Calculated properties

Compound & Symmetry & System & Theory & Result \\
\hline
MgNiO2 & Pmmm & - & PBEsol+SOC & largest single-site spin moment (m$_{max}$) 1.252 μB; maximum absolute m$_{orb}$ over all atomic sites 0.128 μB \\
Pd$_{7}$Ta & I4/mmm, tetragonal & biaxial ε$_{∥}$ = +3%, (110) plane & DFT (r2SCAN) & perpendicular strain ε$_{⊥}$ along the (110) normal -2.118 % \\
NbSSe$_{3}$Ta & P-3m1, trigonal & at p = 8 GPa & HSE06+D3(BJ) & calculated E$_{g}$ 0.00 eV \\
AgSn2InTe4 & P2/m & - & DFT (r2SCAN) & atomic volume 29.5 Å³ per atom \\